DFT results

Mo9Pt2Ag in P2/m, neutral Pt vacancy, 24-atom cell / r²SCAN / density of states within about 0.4 eV of the Fermi level: 0.778 states/eV per atom
CsCl-type CoSi in Pm-3m, In substituting for Si, 1 in 16 / HSE06 / density of states within about 0.4 eV of the Fermi level: 0.142 states/eV per atom / spin polarisation near the Fermi level: 14.89 % / net spin moment of the cell: 13.47 μB / largest spin moment on one atom: 1.129 μB
Hf₂Rh₂In in P4/mbm, tetragonal, (100) surface, 7.5 Å film / PBEsol / surface energy: 1.96 J/m²
VW₈Mo₄ in R3̄m, rhombohedral / PET-OMat-S (machine-learned potential) / lowest optical phonon at the zone centre (negative if imaginary): 78.13 cm⁻¹
MgLa₁₂Al₃ in P4/mmm, tetragonal, neutral lanthanum vacancy (site 4 of 5), 32-atom cell / r2SCAN+SOC / density of states within about 0.4 eV of the Fermi level: 1.192 states/eV per atom
LaY2Cu in P4/mmm, (110) surface, 7.4 Å film / r²SCAN / density of states within about 0.2 eV of the Fermi level: 1.384 states/eV per atom
ordered Ba₀.₅Ca₀.₅RhGe in P4mm, tetragonal, neutral rhodium-on-germanium antisite (site 1 of 2), 24-atom cell / LDA / density of states within about 0.4 eV of the Fermi level: 0.544 states/eV per atom
Au₄Ag₃Sn₂ in C2/m, monoclinic / SG4 (remark: doubtful: it includes the strain energy of another functional's geometry) / energy of formation: -0.11 eV per atom